Computed values

compound & space group & system & functional & remark & lattice contribution to the thermal conductivity along a within one grain of size 100 nm [W m⁻¹ K⁻¹] & b-axis lattice thermal conductivity of a single 100 nm grain [W m⁻¹ K⁻¹] & intragrain lattice thermal conductivity along c for a grain size of 100 nm [W m⁻¹ K⁻¹] \\
\hline
BaS3 & P-421m & at 300 K & r²SCAN+rVV10 & - & 1.4 & 1.4 & 1.4 \\
reedmergnerite (NaSi3BO8) & - & at 300 K & DFT (r2SCAN) & - & 3.2 & 3.0 & 3.0 \\
Ge2ON2 & Cmc21, orthorhombic & at 300 K & DFT (r2SCAN) & - & 13 & 17 & 18 \\
ordered Ba0.75Sr0.25Te & Cmmm, orthorhombic & at 300 K & r²SCAN+rVV10 & - & 4.2 & 3.7 & 4.4 \\
MgIn2TiO6 & R3, rhombohedral & at 600 K & DFT (r2SCAN) & - & 3.0 & 3.0 & 2.8 \\
Ga2TeS4 & I4/m, tetragonal & at 300 K & r²SCAN+rVV10 & - & 3.4 & 3.4 & 4.2 \\
Pr3Si2S8I & C2/c, monoclinic & at 600 K & DFT (r2SCAN) & - & 0.54 & 0.58 & 0.65 \\
Sr2SnS4 & Ama2, orthorhombic & at 300 K & r²SCAN+rVV10 & - & 0.59 & 0.53 & 0.68 \\
PtSnO4 & I41md, tetragonal & at 600 K & DFT (r2SCAN) & - & 5.6 & 5.6 & 7.7 \\
Bi2NiAlO6 & R3, rhombohedral & at 300 K & r²SCAN+U & - & 2.9 & 2.9 & 2.4 \\
Ba3MgPt2O9 & P63/mmc & at 600 K & DFT (r2SCAN) & metallic, and in good metals electrons carry most of the heat; the lattice part leaves out scattering by electrons, so may be too high & 1.4 & 1.4 & 1.5 \\
YAlWO6 & P-31c, trigonal & at 600 K & DFT (r2SCAN) & - & 3.0 & 3.0 & 2.3 \\
Ge3AsP2 & C2/m & at 300 K & r²SCAN+rVV10 & - & 2.7 & 18 & 3.9 \\
PbFCl-type BaIF & - & at 600 K & r²SCAN+rVV10 & - & 1.1 & 1.1 & 0.64 \\
TiVO4 & Pmn21, orthorhombic & at 600 K & r²SCAN+U & - & 5.5 & 5.7 & 2.8 \\
InTe & R-3m, rhombohedral & at 600 K & r²SCAN+rVV10 & - & 1.9 & 1.9 & 0.37 \\
BaErCuSe3 & Cmcm, orthorhombic & at 300 K & r²SCAN+rVV10 & - & 2.6 & 1.0 & 1.4 \\
ZnCrP2O7 & P-1 & at 600 K & r²SCAN+U & - & 1.7 & 2.0 & 1.4 \\
BaCa2Se3 & P-3m1 & at 300 K & r²SCAN+rVV10 & - & 3.9 & 3.9 & 2.8 \\
sinhalite (MgAlBO4) & - & at 300 K & DFT (r2SCAN) & - & 7.0 & 14 & 15 \\
BaAl2GeS6 & P1, triclinic & at 600 K & DFT (r2SCAN) & - & 0.55 & 0.55 & 0.58 \\
PbZnF6 & R-3, rhombohedral & at 300 K & DFT (r2SCAN) & - & 3.0 & 3.0 & 4.0 \\
BaSr2S3 & Immm & at 600 K & r²SCAN+rVV10 & - & 2.2 & 2.0 & 1.8 \\
NdVO4 & I41/amd, tetragonal & at 300 K & DFT (r2SCAN) & - & 5.5 & 5.5 & 7.1 \\